Simulation summary

F6GaInSr [P312] by r2SCAN (remark: has imaginary modes; without LO-TO splitting) => highest Γ-point phonon frequency 503 cm-1